Simulation summary

compound  symmetry  theory  result
VWTi₂Si₄  Pmm2, no. 25  SevenNet-l3i5 (machine-learned potential)  bulk modulus 169 GPa
ScPt₂Cu  I4/mmm, no. 139  PET-MAD-S 1.6 (machine-learned potential)  elastic constant C44 79.16 GPa; Poisson's ratio (Hill average) 0.318; longitudinal speed of sound in a polycrystal 4.140 km/s; transverse speed of sound in a polycrystal 2.140 km/s; elastic Debye temperature 287.7 K
Cu3Au-type TiIr₃  -  vdW-DF2  lowest optical phonon at the zone centre (negative if imaginary) 112.7 cm⁻¹
YTaN₂O  Ima2, no. 46  SevenNet-0 (machine-learned potential)  bulk modulus 199 GPa